MACE-MPA-0 (machine-learned potential) gives FeCo<sub>2</sub>Ni<sub>4</sub> (R-3m) an incompressibility of 197 GPa.
PBEsol gives FeB-type MnB (Pnma) a magnetic moment of 0.89 μB/atom. As measured, it has a saturation moment per atom of 0.96 μB (0 K).
PBE predicts that Si<sub>4</sub>C<sub>2</sub>SnGe (I-4) (remark: doubtful: it includes the strain energy of another functional's geometry) has a formation energy per atom of 0.26 eV per atom.
PBE gives beta-Nb2N (P-31m) a density of states N(E) averaged over approximately E<sub>F</sub> ± 0.4 eV of 0.432 states/eV per atom.
r²SCAN gives Ti substituting for Sb in a sheet of Bi4Sb2Te9 (1 in 4) (remark: doubtful: it includes the strain energy of another functional's geometry) a substitution energy E<sub>sub</sub> of -1.41 eV.
LDA gives NbSe<sub>2</sub> (niobium(IV) selenide) (P6<sub>3</sub>/mmc) a density of states N(E) averaged over approximately E<sub>F</sub> ± 0.2 eV of 0.853 states/eV per atom.
PBEsol predicts that the point defect In<sub>Te</sub><sup>×</sup> (site 2 of 2) in In<sub>4</sub>Te<sub>3</sub> (tetraindium tritelluride) (R-3m) (28-atom supercell) has an average outward relaxation of the first-neighbor shell around the defect of -0.029 Å and a maximum host-atom displacement of 0.186 Å.
PBE gives the point defect Vac<sub>Sc</sub><sup>×</sup> (site 1 of 2) in GeSc<sub>4</sub>Te<sub>7</sub> (P-3m1) (36-atom supercell) an average outward relaxation of the first-neighbor shell around the defect of -0.064 Å and a maximum host-atom displacement of 0.150 Å.
PBEsol predicts that Hf<sub>2</sub>ZrCN<sub>2</sub> (I4mm) has a mean atomic volume of 11.8 A^3/atom.
MACE-MPA-0+D3(BJ) (machine-learned potential) gives a sheet of Bi4SSeTe4 (C2/m) (1 layer) a cleavage energy E<sub>cl</sub> of 0.43 J m-2.
r²SCAN gives the (100) facet of ZrCuSiP (P4/nmm) (t<sub>film</sub> = 5.3 Å) (remark: doubtful: it includes the strain energy of another functional's geometry) a specific surface energy of 2.02 J m-2.
PBE gives Ga<sub>2</sub>AlN<sub>2</sub>P (Cm) a mean atomic volume of 14.2 A^3/atom.
PBEsol gives the point defect Vac<sub>Si</sub><sup>×</sup> (site 1 of 2) in Ge<sub>3</sub>Si<sub>3</sub>N<sub>8</sub> (C2) (28-atom supercell) a computed largest E<sub>g</sub> near the Fermi energy of 1.977 eV and a computed E<sub>LUMO</sub> − E<sub>HOMO</sub> of 0.000 eV.
rSCAN predicts that ZrSnS2Se2 (P2/m) (under +3% of biaxial strain in the (100) plane (on the ordered crystal's own axes)) has a density of states N(E) averaged over approximately E<sub>F</sub> ± 0.4 eV of 0.176 states/eV per atom.
PBEsol predicts that the (110) surface of HfPdAl (F-43m) (8.7 Å film) has a density of states N(E) averaged over approximately E<sub>F</sub> ± 0.2 eV of 1.042 states/eV per atom.
r²SCAN gives the point defect S<sub>P</sub> (site 3 of 6) in Nb<sub>4</sub>CP<sub>3</sub> (P3m1) (16.7% S doping) a cell length a of 3.311 Å, a unit cell dimension c of 25.17 Å, a ⟨d⟩ from the doped site to its 6 NNs of 2.617 Å and a ΔV/V (per-atom volumes) of 0.174 %.
PBEsol gives the point defect Vac<sub>Si</sub><sup>×</sup> (next to 6 Co, 1 Ni and 6 Si) in Co<sub>3</sub>NiSi<sub>4</sub> (R3) (32-atom supercell) an average outward relaxation of the first-neighbor shell around the defect of -0.015 Å and a maximum host-atom displacement of 0.120 Å.
PBEsol gives the (010) surface of InGaPAs (Pm) (10.2 Å film) an E<sub>vac</sub> − E<sub>CBM</sub> of 4.14 eV.
PBEsol gives a (11-20) slab of CaAl<sub>2</sub>Si<sub>2</sub> (thickness ~8 Å, Y replacing the outermost Ca atoms) a ⟨d<sub>NN</sub>⟩ of 2.578 Å, a vertical distance between the top and bottom atoms of 6.578 Å and a substituent–host nearest-neighbor distance in the film of 2.798 Å.
PBEsol gives the (100) facet of ZrTi<sub>4</sub>N<sub>5</sub> (C2/m) (t<sub>film</sub> = 4.4 Å) a specific surface energy of 3.03 J m-2.
BLYP gives the (010) facet of TiVO<sub>4</sub> (Cmmm) (t<sub>film</sub> = 13.0 Å) (remark: doubtful: it includes the strain energy of another functional's geometry) a specific surface energy of 0.16 J m-2.
r²SCAN gives Bi<sub>2</sub>O<sub>2</sub>Te (bismuth oxytelluride) (I4/mmm) a mean atomic volume of 20.4 A^3/atom.
PBE+D3(BJ) predicts that Hf<sub>3</sub>SnSe<sub>3</sub>S<sub>5</sub> (Cm) has an average nearest-neighbor distance around Sn (CN = 6) of 2.614 Å and an average nearest-neighbor distance around Hf (CN = 6) of 2.605 Å.
HSE06@PBE predicts that the (110) facet of B2 caesium chloride (t<sub>film</sub> = 11.5 Å) has an E<sub>vac</sub> − E<sub>CBM</sub> of 0.79 eV.
LDA predicts that the (100) facet of Pb<sub>5</sub>Se<sub>3</sub>Te<sub>2</sub> (C2/m) (t<sub>film</sub> = 12.7 Å) has an E<sub>vac</sub> − E<sub>CBM</sub> of 4.15 eV.
PBE predicts that InAl<sub>4</sub>P<sub>3</sub>As<sub>2</sub> (Cm) has a mean atomic volume of 22.9 A^3/atom.
PBEsol predicts that the point defect Vac<sub>Sn</sub><sup>×</sup> in SnSi<sub>5</sub>C<sub>6</sub> (P3m1) (48 atoms per supercell, pure elements as reference) (remark: doubtful: it includes the strain energy of another functional's geometry) has a formation enthalpy of 3.71 eV.
PBEsol+D3(BJ) predicts that Cs<sub>2</sub>LiInCl<sub>6</sub> (R-3m) (remark: doubtful: it includes the strain energy of another functional's geometry) has a formation energy per atom of -1.85 eV per atom.
vdW-DF2 gives the point defect Zr<sub>i</sub><sup>×</sup> in ZrS<sub>2</sub> (zirconium disulphide) (P2<sub>1</sub>/c) (24-atom supercell, S-rich conditions) (remark: doubtful: it includes the strain energy of another functional's geometry) a formation enthalpy of 5.67 eV.
r2SCAN+D3(BJ) gives a neutral Pt vacancy (next to 6 S) in PtSeS (P3m1) (36-atom cell) a density of states N(E) averaged over approximately E<sub>F</sub> ± 0.4 eV of 0.316 states/eV per atom.
PBEsol predicts that the (110) surface of Fe2NiSi (F-43m) (5.9 Å film) has a ⟨d<sub>NN</sub>⟩ of 2.369 Å, a film thickness measured between the outermost atomic centers of 4.065 Å and a min. internuclear distance of 2.328 Å.
optB88-vdW predicts that the (110) facet of AuGaAl (P4mm) (t<sub>film</sub> = 12.9 Å) (remark: doubtful: it includes the strain energy of another functional's geometry) has a specific surface energy of 0.68 J m-2.